DFT-PBEsol run on antipolar orthorhombic (Pbca) HfO2 doped with 6.25 cat.% Er, charge-compensated by oxygen vacancies on 1.56% of the O sites, clamped to the polar phase's (111) plane at -2% biaxial strain, in its own lowest orientation, one quasi-random Hf30Er2O63 cell (remark: not checked against measurements) finished: energy relative to the polar Pca21 film = -12.5 meV per formula unit
DFT-HSE06 run on monoclinic hafnium dioxide, La_Hf–Zr_Hf, charge +1, spin 1, about C1 symmetry, nucleus: Hf with 7 O at 2.02 to 2.45 Å, 5.06 Å from the atom with the most spin (remark: the isotropic part lacks core polarization) finished: principal ¹⁷⁷Hf hyperfine value (smallest in size) = -10.7 MHz, principal ¹⁷⁷Hf hyperfine value (middle in size) = -11.3 MHz, principal ¹⁷⁷Hf hyperfine value (largest in size) = -12.5 MHz
DFT-HSE06 run on extra O atom at an interstitial site near the amorphous ZrO2/amorphous SiO2 interface, 0.4 Å into the amorphous ZrO2 from interface 1, bonded to 1 O + 1 Zr at charge +2, bonded to 1 Si + 1 Zr at charge -2 (remark: one site in one model) finished: net spin moment (charge state +1) = 1 μB, length of the O atom's shortest bond, to O (charge state +1) = 1.301 Å, intrinsic atomic orbital (IAO) charge of the O atom (charge state +1) = -0.14 e, largest Hirshfeld spin of one atom, on O (charge state +1) = 0.53 μB
DFT-r2SCAN run on 3C-SiC (F-43m) with O on 3.12% of the Si sites (1.5×10²¹ cm⁻³), periodic array of neutral dopants, at the undoped r2SCAN lattice, site symmetry mm2, no spin-orbit coupling (remark: not checked against measurements) finished: share of the conduction band edge on O = 1.7 %, spin splitting of the conduction band edge (minority minus majority) = -0.025 eV